With r2SCAN shifted to the HSE06 gap, we obtain for rhombohedral BiAlO3 (R3c) an onset of direct absorption at 1 per μm of 4.14 eV, a theoretical onset above band gap of 0.00 eV, an onset of direct absorption at 10 per μm of 4.56 eV, a direct absorption at 589 nm of 0.00 per μm and an efficiency of an ideal solar cell 0.5 μm thick by direct absorption of 0.0 %.

Calculations on Ag3F7Sn (Cm) with r2SCAN shifted to the HSE06 gap yield an onset of direct absorption at 1 per μm of 3.39 eV, a theoretical onset above band gap of 0.51 eV, an onset of direct absorption at 10 per μm of 5.48 eV, a direct absorption at 589 nm of 0.00 per μm and an efficiency of an ideal solar cell 0.5 μm thick by direct absorption of 2.1 %.

With r2SCAN shifted to the HSE06 gap, we obtain for AlH2O10P3 (P2_1/c) an onset of direct absorption at 1 per μm of 8.82 eV, a theoretical onset above band gap of 0.82 eV, an onset of direct absorption at 10 per μm of 9.82 eV, a direct absorption at 589 nm of 0.00 per μm and an efficiency of an ideal solar cell 0.5 μm thick by direct absorption of 0.0 %.

With r2SCAN+U shifted to the HSE06 gap, we obtain for BaF8Na2U (P1) an onset of direct absorption at 1 per μm of 5.00 eV, a theoretical onset above band gap of 1.50 eV, an onset of direct absorption at 10 per μm of 7.10 eV, a direct absorption at 589 nm of 0.00 per μm and an efficiency of an ideal solar cell 0.5 μm thick by direct absorption of 0.1 %.

Calculations on C16H15BrN2S2 (P-1) with r2SCAN+rVV10 shifted to the HSE06 gap yield an onset of direct absorption at 1 per μm of 3.63 eV, a theoretical onset above band gap of 0.04 eV, an onset of direct absorption at 10 per μm of 3.66 eV, a direct absorption at 589 nm of 0.00 per μm and an efficiency of an ideal solar cell 0.5 μm thick by direct absorption of 0.8 %.

With r2SCAN+U+rVV10 shifted to the HSE06 gap, we obtain for Br8Co2CsPu (R-3) an onset of direct absorption at 1 per μm of 3.77 eV, a theoretical onset above band gap of 0.71 eV, an onset of direct absorption at 10 per μm of 4.99 eV, a direct absorption at 589 nm of 0.00 per μm and an efficiency of an ideal solar cell 0.5 μm thick by direct absorption of 0.3 %.

With r2SCAN+rVV10 shifted to the HSE06 gap, we obtain for Cl4FrSb (C2/m) an onset of direct absorption at 1 per μm of 4.65 eV, a theoretical onset above band gap of 0.24 eV, an onset of direct absorption at 10 per μm of 4.67 eV, a direct absorption at 589 nm of 0.00 per μm and an efficiency of an ideal solar cell 0.5 μm thick by direct absorption of 0.0 %.

Calculations on F4Rn (P2_1/c) with r2SCAN+rVV10 shifted to the HSE06 gap yield an onset of direct absorption at 1 per μm of 4.64 eV, a theoretical onset above band gap of 0.24 eV, an onset of direct absorption at 10 per μm of 6.34 eV, a direct absorption at 589 nm of 0.00 per μm and an efficiency of an ideal solar cell 0.5 μm thick by direct absorption of 0.0 %.

Calculations on IO3ScSr2 (P4/nmm) with r2SCAN shifted to the HSE06 gap with spin–orbit coupling yield an onset of direct absorption at 1 per μm of 5.23 eV, a theoretical onset above band gap of 0.57 eV, an onset of direct absorption at 10 per μm of 5.84 eV, a direct absorption at 589 nm of 0.00 per μm and an efficiency of an ideal solar cell 0.5 μm thick by direct absorption of 0.0 %.

With r2SCAN+rVV10 shifted to the HSE06 gap, we obtain for BiAlS3 (P21/c) an onset of direct absorption at 1 per μm of 3.10 eV, a theoretical onset above band gap of 0.26 eV, an onset of direct absorption at 10 per μm of 3.28 eV, a direct absorption at 589 nm of 0.00 per μm and an efficiency of an ideal solar cell 0.5 μm thick by direct absorption of 3.2 %.

Calculations on Li2MnO7P2 (P2_1/c) with r2SCAN+U shifted to the HSE06 gap yield an onset of direct absorption at 1 per μm of 7.20 eV, a theoretical onset above band gap of 1.45 eV, an onset of direct absorption at 10 per μm of 8.20 eV, a direct absorption at 589 nm of 0.00 per μm and an efficiency of an ideal solar cell 0.5 μm thick by direct absorption of 0.0 %.

Calculations on H5Na3O16S4 (P1) with r2SCAN shifted to the HSE06 gap yield an onset of direct absorption at 1 per μm of 8.91 eV, a theoretical onset above band gap of 1.14 eV, an onset of direct absorption at 10 per μm of 9.83 eV, a direct absorption at 589 nm of 0.00 per μm and an efficiency of an ideal solar cell 0.5 μm thick by direct absorption of 0.0 %.

With r2SCAN shifted to the HSE06 gap, we obtain for B2MgO6Pt (R-3) an onset of direct absorption at 1 per μm of 4.29 eV, a theoretical onset above band gap of 0.18 eV, an onset of direct absorption at 10 per μm of 4.44 eV, a direct absorption at 589 nm of 0.00 per μm and an efficiency of an ideal solar cell 0.5 μm thick by direct absorption of 0.0 %.

Calculations on PbMgCdCl6 (P-31c) with r2SCAN+rVV10 shifted to the HSE06 gap yield an onset of direct absorption at 1 per μm of 4.91 eV, a theoretical onset above band gap of 0.09 eV, an onset of direct absorption at 10 per μm of 5.02 eV, a direct absorption at 589 nm of 0.00 per μm and an efficiency of an ideal solar cell 0.5 μm thick by direct absorption of 0.0 %.

With r2SCAN+rVV10 shifted to the HSE06 gap, we obtain for CuH8C10O4F6 (P-1) an onset of direct absorption at 1 per μm of 4.78 eV, a theoretical onset above band gap of 0.92 eV, an onset of direct absorption at 10 per μm of 4.81 eV, a direct absorption at 589 nm of 0.00 per μm and an efficiency of an ideal solar cell 0.5 μm thick by direct absorption of 0.0 %.

Calculations on Br8Fe2KNa (P-3) with r2SCAN+U+rVV10 shifted to the HSE06 gap yield an onset of direct absorption at 1 per μm of 3.17 eV, a theoretical onset above band gap of 0.07 eV, an onset of direct absorption at 10 per μm of 3.29 eV, a direct absorption at 589 nm of 0.00 per μm and an efficiency of an ideal solar cell 0.5 μm thick by direct absorption of 3.0 %.

Calculations on C9H10ClNO (P-1) with r2SCAN+rVV10 shifted to the HSE06 gap yield an onset of direct absorption at 1 per μm of 2.85 eV, a theoretical onset above band gap of 0.06 eV, an onset of direct absorption at 10 per μm of 2.92 eV, a direct absorption at 589 nm of 0.00 per μm and an efficiency of an ideal solar cell 0.5 μm thick by direct absorption of 6.1 %.

With r2SCAN+U shifted to the HSE06 gap, we obtain for Cs2F6RbTi (P-1) an onset of direct absorption at 1 per μm of 8.12 eV, a theoretical onset above band gap of 4.81 eV, an onset of direct absorption at 10 per μm of 8.33 eV, a direct absorption at 589 nm of 0.00 per μm and an efficiency of an ideal solar cell 0.5 μm thick by direct absorption of 0.0 %.

Calculations on Ba2SnVO6 (I4/mmm) with r2SCAN+U shifted to the HSE06 gap yield an onset of direct absorption at 1 per μm of 4.08 eV, a theoretical onset above band gap of 1.28 eV, an onset of direct absorption at 10 per μm of 4.35 eV, a direct absorption at 589 nm of 0.00 per μm and an efficiency of an ideal solar cell 0.5 μm thick by direct absorption of 0.7 %.

Calculations on B12Br12Cs2 (R-3) with r2SCAN+rVV10 shifted to the HSE06 gap yield an onset of direct absorption at 1 per μm of 4.55 eV, a theoretical onset above band gap of 0.66 eV, an onset of direct absorption at 10 per μm of 6.38 eV, a direct absorption at 589 nm of 0.00 per μm and an efficiency of an ideal solar cell 0.5 μm thick by direct absorption of 0.0 %.

With r2SCAN shifted to the HSE06 gap, we obtain for CaF6Tc (R-3) an onset of direct absorption at 1 per μm of 4.58 eV, a theoretical onset above band gap of 0.04 eV, an onset of direct absorption at 10 per μm of 7.64 eV, a direct absorption at 589 nm of 0.00 per μm and an efficiency of an ideal solar cell 0.5 μm thick by direct absorption of 0.0 %.

With r2SCAN shifted to the HSE06 gap, we obtain for Na3OPS3 (Cmc2_1) an onset of direct absorption at 1 per μm of 4.33 eV, a theoretical onset above band gap of 0.25 eV, an onset of direct absorption at 10 per μm of 4.74 eV, a direct absorption at 589 nm of 0.00 per μm and an efficiency of an ideal solar cell 0.5 μm thick by direct absorption of 0.0 %.

Calculations on La(CO3)(OH) (P212121) with r2SCAN shifted to the HSE06 gap yield an onset of direct absorption at 1 per μm of 7.48 eV, a theoretical onset above band gap of 0.16 eV, an onset of direct absorption at 10 per μm of 7.61 eV, a direct absorption at 589 nm of 0.00 per μm and an efficiency of an ideal solar cell 0.5 μm thick by direct absorption of 0.0 %.

With r2SCAN+rVV10 shifted to the HSE06 gap, we obtain for Cl5In (P2/m) an onset of direct absorption at 1 per μm of 3.25 eV, a theoretical onset above band gap of 0.09 eV, an onset of direct absorption at 10 per μm of 5.04 eV, a direct absorption at 589 nm of 0.00 per μm and an efficiency of an ideal solar cell 0.5 μm thick by direct absorption of 2.2 %.